{"formula": "LaAg8Zn4 intermetallic", "sg": "C2/m, no. 12", "case": "neutral antisite Ag on the Zn sublattice (Ag_Zn), 26-atom cell", "xc": "HISS", "near-Fermi-level density of states (DOS, window half-width ≈ 0.4 eV) [states/eV per atom]": 0.328}
{"formula": "Ni2Si (nickel silicide)", "sg": "P-62m, no. 189", "xc": "BEEF-vdW", "remark": "doubtful: the average over energy may be far from the value at the Fermi level itself, and can even change the other way", "near-Fermi-level density of states (DOS, window half-width ≈ 0.4 eV) [states/eV per atom]": 0.419}
{"formula": "Cu2PdSn intermetallic", "sg": "Pmn21, no. 31", "case": "neutral Sn vacancy defect (Vac_Sn), 32-atom cell", "xc": "r²SCAN", "near-Fermi-level density of states (DOS, window half-width ≈ 0.4 eV) [states/eV per atom]": 0.352}
{"formula": "Ni3Cu2Al", "sg": "P-3", "case": "neutral Ni-on-Al antisite, 36-atom cell", "xc": "r2SCAN+rVV10", "near-Fermi-level density of states (DOS, window half-width ≈ 0.4 eV) [states/eV per atom]": 0.708, "DOS spin polarization near E_F [%]": -42.82, "cell spin magnetic moment [μ_B]": 6.102, "maximum atom-resolved spin moment [μ_B]": 0.848}
{"formula": "Ta6TiC7 (tantalum titanium carbide)", "sg": "R-3m, no. 166", "case": "Ta-site Mo (Mo_Ta) (site 3 of 3), 5.56% Mo", "xc": "HSEsol", "near-Fermi-level density of states (DOS, window half-width ≈ 0.4 eV) [states/eV per atom]": 0.250}
{"formula": "Ti6ZnTe2 (titanium zinc telluride)", "sg": "P-62m, no. 189", "case": "neutral antisite Zn on the Ti sublattice (Zn_Ti) (11-fold site), 27-atom cell", "xc": "GGA-PBEsol", "near-Fermi-level density of states (DOS, window half-width ≈ 0.4 eV) [states/eV per atom]": 0.846}
{"formula": "MgHf2C (magnesium hafnium carbide)", "sg": "P63/mmc, no. 194", "xc": "TM", "near-Fermi-level density of states (DOS, window half-width ≈ 0.4 eV) [states/eV per atom]": 0.637}
{"formula": "NaCl-type GaTe", "case": "Te-site B (B_Te), 12.5% B", "xc": "r2SCAN-L", "near-Fermi-level density of states (DOS, window half-width ≈ 0.4 eV) [states/eV per atom]": 0.283}
{"formula": "4Hb-S2Ta", "case": "S-site Te (Te_S) (site 1 of 2), 1 in 24", "xc": "HSE06+D3(BJ)", "near-Fermi-level density of states (DOS, window half-width ≈ 0.4 eV) [states/eV per atom]": 0.406}
{"formula": "Sr5BiAs2 (strontium bismuth arsenide)", "sg": "I4/mcm, no. 140", "case": "neutral As vacancy defect (Vac_As), 32-atom cell", "xc": "GGA-PBEsol", "near-Fermi-level density of states (DOS, window half-width ≈ 0.4 eV) [states/eV per atom]": 0.386}
{"formula": "L12 Cu3Pd", "sg": "Pm-3m, no. 221", "case": "Pd-site Nb (Nb_Pd), 1 in 8", "xc": "optPBE-vdW", "near-Fermi-level density of states (DOS, window half-width ≈ 0.4 eV) [states/eV per atom]": 0.451}
{"formula": "Ta5Mo4 intermetallic", "sg": "P-3m1, no. 164", "case": "Mo-site Mn (Mn_Mo) (next to 8 Ta), 1 in 16", "xc": "BEEF-vdW", "near-Fermi-level density of states (DOS, window half-width ≈ 0.4 eV) [states/eV per atom]": 0.792}
{"formula": "Hf2S5Se3Ti2", "sg": "P3m1, no. 156", "case": "Hf-site vanadium (site 1 of 2), 1 in 8", "xc": "rVV10", "remark": "doubtful: the moment doesn't fit the electron count, so bands are partly filled on this k-mesh", "near-Fermi-level density of states (DOS, window half-width ≈ 0.4 eV) [states/eV per atom]": 0.330, "DOS spin polarization near E_F [%]": 19.68, "cell spin magnetic moment [μ_B]": 1.106, "maximum atom-resolved spin moment [μ_B]": 1.183}
{"formula": "PtPd14Cu intermetallic", "sg": "Amm2, no. 38", "case": "neutral O in an interstitial position (O_i), 48-atom cell", "xc": "GGA-PBEsol", "near-Fermi-level density of states (DOS, window half-width ≈ 0.4 eV) [states/eV per atom]": 1.564}
{"formula": "L21 AlCu2Ti", "case": "Ti-site Zr (Zr_Ti), 1 in 8", "xc": "r²SCAN", "near-Fermi-level density of states (DOS, window half-width ≈ 0.4 eV) [states/eV per atom]": 0.407}
{"formula": "Mo3SnS6Se2", "sg": "P3m1", "case": "As substituting for S (site 2 of 6), 1 in 18", "xc": "MS-B86bl", "near-Fermi-level density of states (DOS, window half-width ≈ 0.4 eV) [states/eV per atom]": 0.140}
{"formula": "TiTaWRu", "sg": "P4mm", "case": "neutral Ti vacancy, 32-atom cell", "xc": "r2SCAN+SOC", "near-Fermi-level density of states (DOS, window half-width ≈ 0.4 eV) [states/eV per atom]": 0.632}
{"formula": "Mg3Sc2Ru intermetallic", "sg": "P4/mmm, no. 123", "case": "Mg-site Cd (Cd_Mg) (next to 12 Mg), 1 in 27", "xc": "HSE12s", "near-Fermi-level density of states (DOS, window half-width ≈ 0.4 eV) [states/eV per atom]": 0.352}
{"formula": "Ag4Al5", "sg": "C2/m", "case": "Pd substituting for Ag (next to 5 Ag and 7 Al), 1 in 12", "xc": "r²SCAN", "near-Fermi-level density of states (DOS, window half-width ≈ 0.4 eV) [states/eV per atom]": 0.282}
{"formula": "Mg2Co2Ge", "sg": "P4/mbm", "case": "In substituting for Ge, 12.5% In", "xc": "r²SCAN", "remark": "doubtful: the cells may be in different spin or electronic states, so their differences needn't come from the stated change", "near-Fermi-level density of states (DOS, window half-width ≈ 0.4 eV) [states/eV per atom]": 0.506, "DOS spin polarization near E_F [%]": 4.84, "cell spin magnetic moment [μ_B]": 1.73, "maximum atom-resolved spin moment [μ_B]": 1.397}
{"formula": "Ca2Ag5Zn2 intermetallic", "sg": "P4/mmm, no. 123", "xc": "r2SCAN+SOC", "near-Fermi-level density of states (DOS, window half-width ≈ 0.4 eV) [states/eV per atom]": 0.366}
{"formula": "MgYScAl intermetallic", "sg": "F-43m, no. 216", "case": "Y-site Ca (Ca_Y), 1 in 8", "xc": "r2SCAN-L", "near-Fermi-level density of states (DOS, window half-width ≈ 0.4 eV) [states/eV per atom]": 0.649}
{"formula": "SrRh6SiAs3", "sg": "P-6m2", "xc": "r²SCAN", "near-Fermi-level density of states (DOS, window half-width ≈ 0.4 eV) [states/eV per atom]": 0.430}
{"formula": "Nb2RuPd5 intermetallic", "sg": "Pbam, no. 55", "case": "neutral N in an interstitial position (N_i), 32-atom cell", "xc": "GGA-PBEsol", "near-Fermi-level density of states (DOS, window half-width ≈ 0.4 eV) [states/eV per atom]": 0.543}
{"formula": "B2 TiRu", "sg": "Pm-3m", "case": "Fe substituting for Ru, 1 in 16", "xc": "r²SCAN", "near-Fermi-level density of states (DOS, window half-width ≈ 0.4 eV) [states/eV per atom]": 0.256}
{"formula": "TaRh7", "sg": "Fm-3m", "case": "neutral Ta-on-Rh antisite (next to 12 Rh), 32-atom cell", "xc": "HSE", "near-Fermi-level density of states (DOS, window half-width ≈ 0.4 eV) [states/eV per atom]": 0.719}
{"formula": "HfTiZnGa intermetallic", "sg": "I-4m2, no. 119", "xc": "GGA-PBEsol", "near-Fermi-level density of states (DOS, window half-width ≈ 0.4 eV) [states/eV per atom]": 0.771}
{"formula": "Sr3Ag8In3", "sg": "C2/m", "case": "neutral In vacancy (next to 4 Ag and 4 In), 28-atom cell", "xc": "LDA", "near-Fermi-level density of states (DOS, window half-width ≈ 0.4 eV) [states/eV per atom]": 0.441}
{"formula": "TiNb2Sn intermetallic", "sg": "P42/mmc, no. 131", "xc": "GGA-PBEsol", "near-Fermi-level density of states (DOS, window half-width ≈ 0.4 eV) [states/eV per atom]": 1.232}
{"formula": "delta′-Ti2N", "sg": "I41/amd", "case": "Al substituting for Ti, 5% Al", "xc": "MS1", "near-Fermi-level density of states (DOS, window half-width ≈ 0.4 eV) [states/eV per atom]": 0.451}
{"formula": "Sc4C2Bi", "sg": "R-3m", "xc": "r²SCAN", "near-Fermi-level density of states (DOS, window half-width ≈ 0.4 eV) [states/eV per atom]": 0.560}
{"formula": "Ta2MoIr3 intermetallic", "sg": "Pmc21, no. 26", "xc": "vdW-DF2", "near-Fermi-level density of states (DOS, window half-width ≈ 0.4 eV) [states/eV per atom]": 0.620}